Simulation summary

We ran HISS on a neutral Ca-on-Pd antisite defect (CaPd) in rhombohedral Ca3Pd2 (space group R-3, no. 148) (supercell of 30 atoms) and found that its N(E) within ~0.4 eV of EF is 0.398 states/eV per atom.